DFT results

[DFT-r2SCAN] MgVO3 [No. 148], spins ferromagnetic: net magnetization = 0.20 μB/atom
[DFT-HSE06] In2ZrBr6 [No. 148]: theoretical band gap = 2.88 eV